First-principles data

## amorphous In-Ga oxide (In:Ga = 1:2), O atom (bonded to 3 In and 1 Ga; 3.72 Å from the defect) at an O vacancy holding one H (charge +1; as H on metal; the missing O was bonded to 3 Ga; nearest metals Ga at 1.9 Å, Ga at 2.3 Å, Ga at 2.7 Å, Ga at 2.9 Å and Ga at 2.9 Å)
r2SCAN results
remark: not checked against measurements; a learned potential made the glass; without the cell's charged background, about 0.2 eV higher per unit of positive charge; with the core hole its sign may differ
initial-state ΔBE(O 1s) vs. the O mean in the defect-free film: 0.04 eV
initial-state contribution to the O 1s binding energy shift, referenced to the same atom with no defect present: 0.00 eV

## bond-breaking step O3* → O2* + O* on oxygen-precovered rhodium (111), 9.9 O nm⁻², supercell area of 1.01 nm²
optB88-vdW//rev-vdW-DF2 results
remark: not checked against measurements; the layer rearranges into a higher form than its reference, and a lower one may exist; it may split as it lands; the search may have missed a lower arrangement of the layer
reaction energy at infinite separation of the adsorbed species: -1.50 eV

## SiH2I2 adsorbed on Ni/Si-terminated NiSi(111) precovered with 1.3 iPr-amd per nm², 1.54 nm² cell, iPr-amd: N,N'-diisopropylacetamidinate
r²SCAN+rVV10//rev-vdW-DF2 results
remark: the same calculation in rev-vdW-DF2 missed its lab check on clean surfaces; an adsorbed state may be short-lived; the clean surface's cell may differ in width; it binds differently on the clean surface
shift in adsorption energy vs. the clean surface (positive if weaker): 0.07 eV

## wurtzite AlN [P63mc], B on Al's site next to interstitial N, charge 0, spin 1/2, about Cs symmetry, nucleus: N with 1 N at 1.36 Å, 1 B at 1.51 Å and 3 Al at 2.07 to 2.29 Å, part of the defect and with the most spin
HSE06 results
Np↑ − Np↓ in the atom's PAW sphere: 0.396 electrons

## alpha-Al2O3, interstitial rhodium atom, minimum-energy configuration at every charge state
DD-r²SCAN results
remark: not checked against measurements
(2+/+) CTL above the VBM: 4.83 eV
pressure coefficient of the energy separation from the VBM up to the (+2/+1) level: 2 meV/GPa
pressure derivative of the (+2/+1) level depth below the conduction-band minimum: 48 meV/GPa

## (101)-oriented SiO2 in the alpha-cristobalite phase with 4.9 surface F atoms per nm², etch step (*O)SiF3 + ClF3(g) → *OClF2 + SiF4(g) (ClF3 breaking the last Si-O back bond; once the site has reacted with 2 HF), cell area 1.63 nm²
HSE06-D3(BJ)//r²SCAN+rVV10 results
remark: r2SCAN+rVV10 missed its lab check on barriers; a higher saddle may lie on the way; a lower path may exist; other bonds change too; the saddle may be that of another motion
E(TS) − E(adsorbed reactants): 1.25 eV
ΔE‡ measured from the separated reactants: 0.88 eV
ΔE‡_rev (adsorbed products → TS): 1.16 eV
maximum energy increase from any state to any later state along the reaction path, counting desorption: 1.25 eV

## the aqueous cleavage of the Ga-N bond of GaCl2(H2O)-NH2 (a cluster model of GaN) by HCl, 3 further explicit waters, etchant at 1 mol/L, its parts already together, a path on which the metal first binds the new group
ωB97M-V/SMD//B3LYP-D4 results
remark: this method missed its lab check; the metal has fewer neighbors than in many solids, so may react far more easily than its film; the metal may hold too few waters; ωB97M-V's barriers on metals are below measured ones
Gibbs energy of activation at 25 °C taken as the largest increase from the reactants or any preceding minimum: 41.8 kJ/mol
decadic logarithm of the Eyring–Polanyi rate per bond in s⁻¹ at 25 °C with the pre-formed etchant complex at 1 mol dm⁻³: 5.5

## ZrSiO4 [I41/amd], vacancy of O next to interstitial H, charge -2, spin 1/2, about C1 symmetry, nucleus: Si with 3 O at 1.70 to 1.72 Å, 2.75 Å from the atom with the most spin
HSE06 results
remark: the isotropic part lacks core polarization
smallest-magnitude principal value of the ²⁹Si hyperfine tensor: 51.0 MHz
²⁹Si A-tensor principal component of second-largest magnitude: 62.2 MHz
largest-magnitude principal value of the ²⁹Si hyperfine tensor: 67.1 MHz

## o-HfO2 [Pca21, orthorhombic], scandium incorporated on the hafnium sublattice, net magnetization 1 μB (q = 0), 0 μB (q = -1)
DD-r²SCAN results
remark: the same atoms are lower as another defect
mass-weighted atomic displacement between the relaxed 0 and -1 charge states: 3.10 amu^½ Å
max. atomic displacement, 0/-1: 0.17 Å

## bixbyite In2O3, nitrogen-vacancy pair (N_O–V_In), In site with 6 O ligands, mean bond length 2.19 Å, net spin moment 1 μB when the charge is +1 and 2 μB when it is 0, metastable geometry at charge +1
HISS results
remark: one charge is never the lowest (negative U); this method missed its lab check
(+/0) CTL above the VBM: 2.21 eV
donor ionization energy (+/0): 1.34 eV

## interstitial H in non-crystalline In-Ti oxide of metal ratio In:Ti = 5:1, Fermi level at the conduction band edge, relative to ½H2
DD-PBE0 results
remark: a learned potential made the glass; not checked against measurements; single trapped electrons weren't searched, and may be lower in hybrids
formation energy spread (1σ) over sites at charge +1: 0.28 eV
standard deviation σ of the site-resolved formation energies at charge -1 (hydridic H only at charge -1): 0.28 eV

## a-GaZnO (Ga:Zn = 1:2), Zn atom (bonded to 4 O; 3.80 Å from the defect) at an O vacancy holding one H (charge -1; as H on metal; the missing O was bonded to 4 Zn; nearest metals Zn at 1.7 Å, Zn at 2.0 Å, Zn at 2.3 Å, Zn at 2.7 Å and Zn at 3.3 Å)
LAK on r²SCAN geometries results
remark: such values missed their lab check; a learned potential made the glass; it may ionize in a larger cell; metals trap two of the electrons, and in HSE06 such forms are almost never as stable as charge +1; includes a lasting rearrangement of the glass
C_Q(⁶⁷Zn): 32.1 MHz

## Aurivillius-phase SrBi2Ta2O9 [Cmc21, orthorhombic], manganese incorporated on the bismuth sublattice
r²SCAN with HSE06 band edges results
remark: such peaks were too low in GaN; this method missed its lab check on levels
Eem (radiative e⁻ capture, initial charge +1): 0.85 eV

## tetragonal SnO, interstitial hydrogen atom, charge +1, C1 but nearly Cs symmetry, local vibrational mode: the 2nd highest of 3, a bend or wag of H across its bond to O
RPBE at r²SCAN's lattice results
remark: the structure may be metastable in r2SCAN
harmonic frequency ω: 994 cm-1

## Mg3CdTe4 (magnesium cadmium telluride) [P-43m, cubic], arsenic incorporated on the magnesium sublattice, chemically ordered alloy
DD-RSH-CAM results
remark: this charge state isn't settled
d_min(As–Te), q = +2: 2.70 Å
off-centre displacement of the As atom at charge +2: 0.01 Å

## a-GaZnO (Ga:Zn = 1:5), Zn atom (bonded to 5 O at 2.01 to 2.18 Å), quenched structure 4, no defects
HSE06 on r²SCAN geometries results
remark: such values missed their lab check; a learned potential made the glass
C_Q(⁶⁷Zn): 14.8 MHz